Simulation summary

formula; case; method; remark; Bader atomic charge Q of the attacked tin centre [e]; Bader charge q(O) of the leaving atom [e]; Bader charge on the O atom of the molecule [e]; AIM charge on the hydrogen atom being transferred [e]
amorphous-phase SnO2; reaction Sn-O + CH3OH → Sn-OCH3 + H-O of one molecule with one Sn-O bond, at one 1.92 Å bond picked for a low transition state, with the attacked Sn bonded to 6 O, and the leaving O to 2 Sn at an angle of 140° to the bond, in the product; r2SCAN+rVV10; "a learned potential made the glass; other bonds change too; the attacked bond doesn't fully break"; 2.57; -1.30; -1.19; 0.66